Calculated properties

compound; space group; system; functional; remark; result
HgSe; Pnma; under biaxial strain of -2.25% in the (100) plane, other dimensions fixed; r2SCAN+D3(BJ); -; mean biaxial stress (tension positive) -1.913 GPa
GaNbO4; F-43m; -; WC; -; "G_Hill 15.35 GPa; aggregate Young's modulus Y (VRH) 43.48 GPa; second-order elastic constant C11 99.67 GPa; second-order elastic constant C12 80.91 GPa; second-order elastic constant C44 21.34 GPa"
SnGe; Pmna; -; r2SCAN; -; near-Fermi-level density of states (DOS, window half-width ≈ 0.4 eV) 0.092 states/eV per atom
RuCuAg2; I-4m2; -; PBEsol; -; ΔE_f 0.53 eV per atom
AlGaAg2O4; I-4; -; GAM; doubtful; directionally averaged hole effective mass (harmonic mean) 2.547 m_0
SnLi2Na2O4; C2/m; uniaxial strain ∥ [100]: +1.5%; r2SCAN; -; V/N 11.9 Å³/atom
Lu2SiSe; P4/mmm; -; LDA; -; ΔE_f -1.27 eV per atom
Mg2GeSiSb4; I-4; -; PBEsol; doubtful; low-frequency dielectric constant 16.5
FeGaSi; F-43m; on the lattice of FeGaGe; LDA (VWN); -; magnetic moment per atom 0.00 μ_B/atom
FeNdSi3; I4mm; -; PBEsol+U; -; "near-Fermi-level density of states (DOS, window half-width ≈ 0.2 eV) 1.246 states/eV per atom; spin polarization near the Fermi level 64.37 %; largest on-site spin moment 3.108 Bohr magnetons"
Co2Sn3Pb; Fmm2; at 6 GPa; r2SCAN; -; lowest zone-centre optic mode frequency (negative when imaginary) 99.56 cm-1
SrHfNb2O8; P-3m1; on the lattice of SrHfV2O8; DD-r2SCANH; -; calculated E_gap 7.12 eV
NiGe; Pm-3m; -; r2SCAN; -; "near-Fermi-level density of states (DOS, window half-width ≈ 0.4 eV) 0.463 states/eV per atom; maximum zone-centre phonon frequency ω_max of the modelled cell 202.9 cm-1"
Zr3HfO; Pm-3m; -; BEEF-vdW; -; lowest zone-centre optic mode frequency (negative when imaginary) 134.9 cm-1
Co3Fe2Si; P-3m1; -; HSE06; -; V/N 11.3 Å³/atom
InSc3YN5; Imm2; -; PBEsol; -; compression modulus 194 GPa